First-principles data

SbAsTeSe2 (#8) / r2SCAN+D3(BJ) (remark: without LO-TO splitting) / ω_max(Γ) 239 cm^-1
IrPtSn4 (P4/mmm), +1.6% biaxial strain in the (001) plane / DFT-PBEsol / mean in-plane stress (negative in compression) 2.842 GPa